formula	symmetry	system	theory	remark	result	measured
FeLuB₂(201) surface	Pnma	-	r2SCAN meta-GGA	-	surface energy 2.33 J/m2	-
C54 TiSi2	Fddd	-	r2SCAN meta-GGA	-	shear modulus 123 GPa; Young's modulus 290 GPa	shear modulus = 115 GPa, Young's modulus = 255.6 GPa (ceramic, 293 K, hot pressed, grain size 20-30 um)
MoPt₂P₇F₂₄	R3m	-	r2SCAN+rVV10	the magnetic order is undecided	net magnetic moment 0.09 μB/atom	-
Ruddlesden-Popper TiSr₂O₄(001) surface	-	-	r2SCAN meta-GGA	-	ionization energy 4.18 eV	-
SrCu2MnN2	P4/nmm	-	r2SCAN meta-GGA	-	largest atomic moment 2.51 μB; magnetisation 0.00 T; size of the spin polarisation at Fermi level 0.00 %; lead of parallel spins over the best other order -26 meV per magnetic atom	-
Sr4Mg2WTeO12	P-1	(010) surface	r2SCAN+rVV10	-	surface energy 1.69 J/m2	-
SnHgCu₂Te₂Se₂	C2	-	r2SCAN+rVV10	-	formation energy -0.23 eV/atom	-
Mg₃AsN	Imma	-	r2SCANh	-	volume 14.8 Å³/atom	-